* O vacancy near the interface of nitrided SiO2 on Si0.75Ge0.25(110) strained to Si, at a depth of 3.4 Å in amorphous SiO2 from interface 1, 2-fold coordinated by Si: TASK (remark: one site in one model; the same calculation in HSE06 missed its lab check) effective correlation energy U (charge +1) -1.66 eV
* protonolysis reaction InH2(CH3)(g) + H2(g) → InH3(g) + CH4(g): PBE0-D3(BJ)//ωB97X-D3(BJ) (remark: the same calculation in ωB97M-V missed its lab check on activation energies) activation enthalpy at 298 K (from separated reactants, singlet path) 127.8 kJ/mol